antiparallel bilayer of CdI2-type CaBr2 midway between AbC AcB and AbC BaC stacking, sites lettered from the bottom, anions in capitals
functional: DFT-LDA
remark: not checked against measurements
total energy relative to the AbC AcB stacking: 14.69 meV per unit cell
vertical distance between the nearest atomic planes of adjacent layers: 3.140 Å

(111)-oriented Si slab with one Si-H bond per top atom, to which 1.7 HF per nm² is then added, recoil ejection of H from the surface, kick along the outward normal to the H atom, which has 1 H-Si bond to the surface and is outermost, 1.15 nm² cell at 0 K
functional: r2SCAN molecular dynamics
remark: this method missed its lab check on differences between elements' cohesive energies
threshold recoil energy: 4.36 eV
ratio of threshold recoil energy to frozen-atom removal energy: 1.12

the reactant complex of the gas-phase addition MoO2(acac)2 + SiH2Cl2 → MoO(SiH2ClO)(acac)2Cl, singlet; acac: acetylacetonate
functional: r2SCAN-D4//ωB97X-D3(BJ)
remark: not checked against measurements
enthalpy relative to the separated reactants at 298 K: -26.1 kJ mol⁻¹

dissociation step *Rh(CH2CHCH2)(CO)2 → *Rh(CH2CHCH2)(CO) + *CO on H/Rh(111) with 9.9 H atoms per nm² already on the surface, 1.01 nm² cell
functional: harmonic transition-state theory on r2SCAN+rVV10//rev-vdW-DF2
remark: the same calculation in rev-vdW-DF2 missed its lab check on clean surfaces' barriers; the slab's lower magnetic state isn't used; may be too fast, as any rise to the separated fragments isn't counted
base-10 logarithm of the forward reaction rate constant in s⁻¹ at 200 °C: 10.8
base-10 logarithm of the forward reaction rate constant in s⁻¹ at 300 °C: 11.1
base-10 logarithm of the forward reaction rate constant in s⁻¹ at 400 °C: 11.3
decadic logarithm of the reactive sticking coefficient at 300 °C in the absence of blocking by the layer: 0.0

monoclinic HfO2, Nb_Hf-Si_Hf associate, net spin 1 μB at charge -2 and 2 μB at charge -3
functional: DD-r2SCAN
remark: may be a broken-symmetry spin state; the pair isn't bound at some charges
ε(−2/−3) − Ev: 5.93 eV
Ec − ε(−2/−3): 0.65 eV

wurtzite GaN, As_N-N_i associate, net spin 0 μB at charge +1 and 1 μB at charge 0, in a metastable form at charge +1
functional: HSE06 hybrid DFT
remark: the pair isn't bound at some charges; such values missed their lab check
luminescence band width at 0 K for capture of an electron by the defect with charge +1: 0.40 eV
emission bandwidth at 0 K for hole capture by a center of charge 0: 0.38 eV

reactant complex of the gas-phase oxygen transfer NbCp(CO)3 + N2O → NbOCp(CO)3 + N2, singlet
functional: PBE0-D3(BJ)//ωB97X-D3(BJ)
remark: not checked against measurements
enthalpy relative to the separated reactants at 298 K: -27.9 kJ mol⁻¹

amorphous ternary oxide containing indium and gallium in a mole ratio of 1 to 2, In atom (bonded to 5 O and 1 H; to 5 O without the defect; 2.10 Å from the defect) at interstitial H (charge -1; as H on metal; nearest metals Ga at 1.8 Å, In at 2.0 Å, In at 2.1 Å, Ga at 3.0 Å and Ga at 3.6 Å)
functional: r2SCAN meta-GGA
remark: such values missed their lab check, which had only other elements; a learned potential made the glass; usually not the lowest form at this charge
C_Q (e²qQ/h) of ¹¹⁵In: 231 MHz
EFG tensor asymmetry: 0.40

A-La2O3, Ni_La, charge +1, spin 2, about Cs symmetry, nucleus: La with 7 O at 2.35 to 2.79 Å, 3.93 Å from the atom with the most spin, mean of 2 alike
functional: HSE06 hybrid DFT
remark: a lower, rearranged state exists
N↑ − N↓ in the atom's Voronoi cell: 0.004 electrons
local p-channel spin population (PAW-sphere projection): 0.001 electrons
atomic d spin population ρd (PAW sphere): 0.001 electrons
f-orbital spin population in the atom's PAW sphere: 0.001 electrons

product complex of the gas-phase protolysis MnCp2 + CH3C(O)OH → Mn(CH3C(O)O)Cp + CpH, sextet
functional: ωB97X-D3(BJ)
manganese–carbon distance for the bond that the reaction cleaves: 2.68 Å
Mayer bond order of the reaction's scissile Mn–C bond: 0.28
hydrogen–oxygen distance for the bond that the reaction cleaves: 2.58 Å
Mayer bond order of the reaction's scissile H–O bond: 0.00
Mn–O distance (bond formed in the reaction): 2.15 Å
Mn-O Mayer bond order (bond formed by the reaction): 0.88

wurtzite AlN, B_Al-H_i associate, net spin 0 μB at charge +1 and 1 μB at charge 0
functional: DD-r2SCAN
remark: one charge is never the lowest (negative U); such values missed their lab check
luminescence band width at 0 K for capture of an electron by the defect with charge +1: 0.51 eV
emission bandwidth at 0 K for hole capture by a center of charge 0: 0.84 eV

indium diffusion along the CSL heterointerface of Cu(111) and β-phase Si3N4(0001), matched at 9:1 surface cells, rotated by 0°, Si3N4 strained by -0.3% and -0.3%
functional: RPBE
remark: the same calculation in r2SCAN missed its lab check; an idealized interface
energy change on segregation from the lowest-energy site in bulk Cu (negative if energetically favourable): -0.41 eV

sinoite (Si2N2O), Sc_Si, charge 0, spin 1/2, about C1 symmetry, nucleus: N with 2 Si at 1.75 Å and 1 Sc at 2.19 Å, with the most spin
functional: HSE06 hybrid DFT
¹⁴N Fermi contact hyperfine constant: 24.3 MHz
nitrogen-14 anisotropic hyperfine parameter (A∥ − a)/2: 37.5 MHz
CQ(¹⁴N): 5.06 MHz
asymmetry parameter of the electric-field-gradient (EFG) tensor: 0.48
N↑ − N↓ in the atom's Voronoi cell: 0.811 electrons
s-orbital spin population in the atom's PAW sphere: 0.019 electrons

amorphous ternary oxide containing gallium and zinc in a mole ratio of 2 to 1, H atom (neighbours Ga at 1.55 Å (which has 4 O); nearest O at 2.77 and 2.79 Å) at an O vacancy holding one H (charge +1; as H on metal; the missing O was bonded to 2 Ga and 1 Zn; nearest metals Ga at 1.7 Å, Zn at 3.0 Å, Ga at 3.0 Å, Ga at 3.2 Å and Ga at 3.5 Å)
functional: LAK on r2SCAN geometries
remark: such values missed their lab check, which had only other elements; a learned potential made the glass; includes a lasting rearrangement of the glass
²H quadrupolar coupling constant (C_Q): 0.081 MHz
EFG tensor asymmetry: 0.02

zinc-blende GaAs (space group F-43m), Ga on As's site next to Zn on Ga's site, charge 0, spin 1/2, about Cs symmetry, nucleus: Ga with 3 As at 2.42 to 2.47 Å and 1 Ga at 2.50 Å, 2.5 Å from the atom with the most spin, mean of 2 alike
functional: HSE06 hybrid DFT
remark: probably depends on the cell's size; the isotropic part lacks core polarization
isotropic hyperfine parameter a(⁶⁹Ga): 173 MHz
axial hyperfine coupling constant b of ⁶⁹Ga (with A∥ = a + 2b): 42.7 MHz

the aqueous reaction SiF3(Ge(GeH3)3) + H2O2 → SiF3(OGe(GeH3)3) + H2O, undissociated molecules at 1 mol/L in pure water, no explicit solvent
functional: LC-ωPBE-D3(BJ)/SMD//B3LYP-D4
remark: checked against only a few measurements
reaction free energy at 25 °C: -440.9 kJ mol⁻¹